First-principles data

With harmonic transition-state theory on rev-vdW-DF2, we obtain for the dissociation step *Mo(PF3)6 → *Mo(PF3)5 + *PF3 on I/Mo(110) with 3.4 I atoms per nm² already on the surface (1.75 nm² cell) (remark: this method missed its lab check on clean surfaces' barriers; the barrier may be too high, as the path starts above the reactants' lowest state; only an estimate, as no saddle converged) a log10 of the unblocked reaction probability per gas-surface encounter at 300 °C (no blocking by the layer) of -13.3. Calculations on the reaction Ru(Me-amd)2(CO)2* → Ru(Me-amd)(CO)2* + Me-amd* on Ru(0001) precovered with 5.0 CH3 per nm² (1.59 nm² cell, Me-amd: N,N'-dimethylacetamidinate) with harmonic transition-state theory on rev-vdW-DF2 (remark: this method missed its lab check on clean surfaces' barriers; any barrier to entering the layer is left out; DFT didn't follow the whole path; may be too fast, as any rise to the separated fragments isn't counted) yield a log10 of the unblocked reaction probability per gas-surface encounter at 300 °C (no blocking by the layer) of 0.0. With harmonic transition-state theory on rev-vdW-DF2, we obtain for the decomposition of surface-bound Ir(CH2CHCH2)3 to surface-bound Ir(CH2CHCH2)2(CH2CCH2) and H on Ir(111) with 5.0 coadsorbed CH3C per nm² (1.61 nm² cell) (remark: this method missed its lab check on clean surfaces' barriers; the barrier may be too low, as DFT didn't follow the whole path; any barrier to entering the layer is left out) a log10 of the unblocked reaction probability per gas-surface encounter at 300 °C (no blocking by the layer) of -1.8. With harmonic transition-state theory on RPBE//rev-vdW-DF2, we obtain for the loss of one H atom from adsorbed HCOOH to the Rh(111) surface, leaving COOH* and H*, at a fluorine precoverage of 9.9 atoms per nm² (1.01 nm² cell) (remark: the barrier may be too high, as the path starts above the reactants' lowest state; any barrier to entering the layer is left out) a log10 of the unblocked reaction probability per gas-surface encounter at 300 °C (no blocking by the layer) of -10.9. With harmonic transition-state theory on r²SCAN+rVV10//rev-vdW-DF2, we obtain for the reaction TiCpCl3* → TiCl3* + (Cp)* on Al-terminated γ-TiAl(110) precovered with 19.0 Ti per nm² (1.37 nm² cell) (remark: the same calculation in rev-vdW-DF2 missed its lab check on clean surfaces' barriers; the barrier may be far too high, as the path may not begin at the reactant's lowest pose; the surface itself rearranges; the layer rearranges into a lower form than its reference; the path may rise further; only an estimate, as no saddle converged; the slab's lower magnetic state isn't used; may be too fast, as any rise to the separated fragments isn't counted) a log10 of the fraction of gas-phase collisions with the surface that lead to reaction at 300 °C of 0.0. With harmonic transition-state theory on r²SCAN+rVV10//rev-vdW-DF2, we obtain for the surface reaction TaBr5_ad → TaBr4_ad + Br_ad on Si-terminated TaSi2(10-12) in the presence of 13.8 coadsorbed H per nm² (1.53 nm² cell) (remark: the same calculation in rev-vdW-DF2 missed its lab check on clean surfaces' barriers; any barrier to entering the layer is left out; may be too fast, as any rise to the separated fragments isn't counted) a log10 of the unblocked reaction probability per gas-surface encounter at 300 °C (no blocking by the layer) of -1.5. Calculations on the reaction SiH2I2* → SiH2I* + I* on Si-terminated C54-TiSi2(111) precovered with 3.9 (Cp) per nm² (1.82 nm² cell) with harmonic transition-state theory on RPBE//rev-vdW-DF2 (remark: the layer has a lower arrangement that the search missed; the barrier may be far too high, as the top wasn't joined to the reactant; any barrier to entering the layer is left out; no saddle, as the path falls straight to the products) yield a log10 of the unblocked reaction probability per gas-surface encounter at 300 °C (no blocking by the layer) of -24.9. Calculations on the transfer of one hydrogen atom from SiH2I2* to the surface, leaving SiHI2*, on Cl-modified NiSi(111) (Ni/Si-terminated, 6.9 preadsorbed Cl/nm²) (1.16 nm² cell) with harmonic transition-state theory on r²SCAN+rVV10//rev-vdW-DF2 (remark: the same calculation in rev-vdW-DF2 missed its lab check on clean surfaces' barriers) yield a log10 of the unblocked reaction probability per gas-surface encounter at 300 °C (no blocking by the layer) of -7.4. Calculations on the reaction Cu(hfac)(vtms)* → Cu(hfac)* + vtms* on Al-terminated θ-CuAl2(001) precovered with 21.9 Cu per nm² (1.83 nm² cell, hfac: hexafluoroacetylacetonate, vtms: vinyltrimethylsilane, SiC5H12) with harmonic transition-state theory on optB88-vdW//rev-vdW-DF2 (remark: the same calculation in rev-vdW-DF2 missed its lab check on clean surfaces' barriers; the surface itself rearranges; counts from the reactant's rearranged layer; the layer is metastable; may be too fast, as any rise to the separated fragments isn't counted) yield a log10 of the fraction of gas-phase collisions with the surface that lead to reaction at 300 °C of 0.0. Calculations on the reaction Al(N(CH3)2)3* → Al(N(CH3)2)2* + N(CH3)2* on Al/Ni-terminated NiAl(110) precovered with 8.5 CO per nm² (1.64 nm² cell) with harmonic transition-state theory on optB88-vdW//rev-vdW-DF2 (remark: the same calculation in rev-vdW-DF2 missed its lab check on clean surfaces' barriers; the surface itself rearranges; any barrier to entering the layer is left out; may be too fast, as any rise to the separated fragments isn't counted) yield a log10 of the unblocked reaction probability per gas-surface encounter at 300 °C (no blocking by the layer) of -5.9. Calculations on RuCl4* dissociation into RuCl3* and Cl* on Al-terminated RuAl(100) with 16.7 preadsorbed H atoms per nm² (1.07 nm² cell) with harmonic transition-state theory on optB88-vdW//rev-vdW-DF2 (remark: the same calculation in rev-vdW-DF2 missed its lab check on clean surfaces' barriers; the layer rearranges into a higher form than its reference, and a lower one may exist; any barrier to entering the layer is left out; may be too fast, as any rise to the separated fragments isn't counted) yield a log10 of the unblocked reaction probability per gas-surface encounter at 300 °C (no blocking by the layer) of 0.0. Calculations on the reaction RuO4* → RuO3* + O* on Ru/Si-terminated CsCl-type RuSi(110) precovered with 6.2 Cl per nm² (0.97 nm² cell) with harmonic transition-state theory on optB88-vdW//rev-vdW-DF2 (remark: the same calculation in rev-vdW-DF2 missed its lab check on clean surfaces' barriers; the saddle has no imaginary mode on a rigid slab; the surface itself rearranges; the layer rearranges into a higher form than its reference, and a lower one may exist; the search may have missed a lower arrangement of the layer; may be too fast, as any rise to the separated fragments isn't counted) yield a log10 of the unblocked reaction probability per gas-surface encounter at 300 °C (no blocking by the layer) of 0.0. Calculations on the reaction AlH3(N(CH3)3)* → AlH3* + N(CH3)3* on Al/Rh-terminated RhAl(110) precovered with 5.9 Cl per nm² (1.01 nm² cell) with harmonic transition-state theory on RPBE//rev-vdW-DF2 (remark: the barrier may be too high, as the path starts above the reactants' lowest state; only an estimate, as no saddle converged; may be too fast, as any rise to the separated fragments isn't counted) yield a log10 of the unblocked reaction probability per gas-surface encounter at 300 °C (no blocking by the layer) of -0.7. With harmonic transition-state theory on RPBE//rev-vdW-DF2, we obtain for the reaction SiH3N(CH3)2* → N(CH3)2* + SiH3* on Si-terminated Mo3Si(110) precovered with 3.7 N(CH3)2 per nm² (1.35 nm² cell) (remark: the layer rearranges into a higher form than its reference, and a lower one may exist; the search may have missed a lower arrangement of the layer; any barrier to entering the layer is left out; may be too fast, as any rise to the separated fragments isn't counted) a log10 of the unblocked reaction probability per gas-surface encounter at 300 °C (no blocking by the layer) of -22.3.